Calculated properties

- Cu3Au-type HfPt3, (1 1 1) surface, slab: large: r²SCAN DFT-r2SCAN CO adsorption energy -1.794 eV
- Ca2IrSi (R3m, No. 160), (0001) surface, slab: large: r²SCAN DFT-r2SCAN CO adsorption energy -1.409 eV
- Ti8N5 (P-4m2, No. 115): r²SCAN (remark: −4.76 eV on another face) DFT-r2SCAN CO adsorption energy -3.675 eV
- YMg2Rh3 (P-3m1), (11-20) surface: r²SCAN DFT-r2SCAN CO adsorption energy -2.45 eV